Computed values

With DFT (r2SCAN), we obtain for Fe₃Al₃Ge₂ (#2) a largest site-resolved magnetic moment of 1.94 Bohr magnetons, a μ0M of 0.00 T and a modulus of the electron spin polarization P(EF) of 0.00 %.
Calculations on Cu₂MoO₅ (#12) with hybrid DFT (HSE06) yield a largest site-resolved magnetic moment of 0.74 Bohr magnetons, a μ0M of 0.00 T and a FM stabilisation energy against the most favourable competing order of -5 meV per magnetic atom.
Calculations on Zr₈Si₇O₂₈(AsO₄) (#82) with PBE0 (remark: the magnetic order is undecided) yield a largest site-resolved magnetic moment of 0.15 Bohr magnetons and a μ0M of 0.02 T.
Calculations on Gd5MgAl4 (P4/mmm) with DFT (r2SCAN) yield a largest site-resolved magnetic moment of 7.34 Bohr magnetons, a μ0M of 0.00 T, a modulus of the electron spin polarization P(EF) of 0.00 % and a FM stabilisation energy against the most favourable competing order of -54 meV per magnetic atom.
Calculations on ScTaC (P-3m1) with DFT (r2SCAN) yield a largest site-resolved magnetic moment of 0.10 Bohr magnetons, a μ0M of 0.00 T, a modulus of the electron spin polarization P(EF) of 0.00 % and a FM stabilisation energy against the most favourable competing order of -24 meV per magnetic atom.
Calculations on Fe₃Pd₈ (#12) with DFT (r2SCAN) yield a largest site-resolved magnetic moment of 3.52 Bohr magnetons, a μ0M of 0.90 T, a modulus of the electron spin polarization P(EF) of 50 % and a FM stabilisation energy against the most favourable competing order of 40 meV per magnetic atom.
With DFT (r2SCAN), we obtain for NdScGe (#139) (remark: 4f moments left out) a largest site-resolved magnetic moment of 0.25 Bohr magnetons, a μ0M of 0.16 T, a modulus of the electron spin polarization P(EF) of 48 % and a FM stabilisation energy against the most favourable competing order of 15 meV per magnetic atom.
Calculations on Fe₂Zn (#164) with DFT (r2SCAN) yield a largest site-resolved magnetic moment of 2.57 Bohr magnetons, a μ0M of 1.53 T, a modulus of the electron spin polarization P(EF) of 30 % and a FM stabilisation energy against the most favourable competing order of 66 meV per magnetic atom.
With DFT (r2SCAN), we obtain for Co₃Ga (#194) a largest site-resolved magnetic moment of 1.77 Bohr magnetons, a μ0M of 1.27 T, a modulus of the electron spin polarization P(EF) of 73 % and a FM stabilisation energy against the most favourable competing order of 23 meV per magnetic atom.
With DFT-PBEsol, we obtain for Heusler Mn2VGe (Fm-3m) a largest site-resolved magnetic moment of 0.62 Bohr magnetons, a μ0M of 0.23 T and a modulus of the electron spin polarization P(EF) of 69 %.
With DFT (r2SCAN), we obtain for Li24NiNb7O28 (P1) a largest site-resolved magnetic moment of 1.61 Bohr magnetons, a μ0M of 0.00 T and a FM stabilisation energy against the most favourable competing order of -1 meV per magnetic atom.
Calculations on GdCuO₃ (#62) with hybrid DFT (HSE06) (remark: the magnetic order is undecided) yield a largest site-resolved magnetic moment of 6.89 Bohr magnetons, a μ0M of 0.00 T and a FM stabilisation energy against the most favourable competing order of -0.7 meV per magnetic atom.
Calculations on Bi₂₅O₃₈ (#1) with r2SCAN+rVV10 (remark: the magnetic order is undecided) yield a largest site-resolved magnetic moment of 0.25 Bohr magnetons, a μ0M of 0.01 T and a FM stabilisation energy against the most favourable competing order of 0.0 meV per magnetic atom.
With DFT (r2SCAN), we obtain for EuMnO3 (Pnma) (remark: the magnetic order is undecided) a largest site-resolved magnetic moment of 6.27 Bohr magnetons, a μ0M of 0.59 T, a modulus of the electron spin polarization P(EF) of 77 % and a FM stabilisation energy against the most favourable competing order of -4 meV per magnetic atom.
Calculations on YMnIr (#74) with DFT (r2SCAN) yield a largest site-resolved magnetic moment of 3.54 Bohr magnetons, a μ0M of 0.00 T, a modulus of the electron spin polarization P(EF) of 0.00 % and a FM stabilisation energy against the most favourable competing order of -133 meV per magnetic atom.
With r2SCANh, we obtain for Ca₃₂Ti₇WN₃₂ (#1) (remark: the magnetic order is undecided) a largest site-resolved magnetic moment of 0.05 Bohr magnetons and a μ0M of 0.02 T.
Calculations on Mg₈Mn₃O₁₁ (#166) with r2SCAN+U+rVV10 yield a largest site-resolved magnetic moment of 4.23 Bohr magnetons, a μ0M of 0.00 T and a FM stabilisation energy against the most favourable competing order of -50 meV per magnetic atom.
Calculations on YSc₂Sb (#63) with r2SCAN+rVV10 yield a largest site-resolved magnetic moment of 0.37 Bohr magnetons, a μ0M of 0.00 T, a modulus of the electron spin polarization P(EF) of 0.00 % and a FM stabilisation energy against the most favourable competing order of -13 meV per magnetic atom.
With DFT (r2SCAN), we obtain for Ti₈NiCu₃ (#123) (remark: the magnetic order is undecided) a largest site-resolved magnetic moment of 0.25 Bohr magnetons, a μ0M of 0.00 T, a modulus of the electron spin polarization P(EF) of 0.00 % and a FM stabilisation energy against the most favourable competing order of -4 meV per magnetic atom.
Calculations on FeTh₅Se₄ (#12) with DFT (r2SCAN) yield a largest site-resolved magnetic moment of 0.39 Bohr magnetons, a μ0M of 0.00 T, a modulus of the electron spin polarization P(EF) of 0.00 % and a FM stabilisation energy against the most favourable competing order of -47 meV per magnetic atom.
Calculations on La₅RhSb₂ (#62) with r2SCAN+rVV10 (remark: the magnetic order is undecided) yield a largest site-resolved magnetic moment of 0.03 Bohr magnetons, a μ0M of 0.01 T and a modulus of the electron spin polarization P(EF) of 1 %.
With DFT (r2SCAN), we obtain for RuNbO₄ (#65) (remark: the magnetic order is undecided) a largest site-resolved magnetic moment of 0.75 Bohr magnetons, a μ0M of 0.20 T and a modulus of the electron spin polarization P(EF) of 72 %.
With DFT (r2SCAN), we obtain for TiMnGe2 (Pbam) a largest site-resolved magnetic moment of 2.67 Bohr magnetons, a μ0M of 0.00 T, a modulus of the electron spin polarization P(EF) of 0.00 % and a FM stabilisation energy against the most favourable competing order of -30 meV per magnetic atom.
With r2SCAN+U, we obtain for SrCaCo(PO₄)₂ (#2) a largest site-resolved magnetic moment of 2.58 Bohr magnetons, a μ0M of 0.00 T and a FM stabilisation energy against the most favourable competing order of -2 meV per magnetic atom.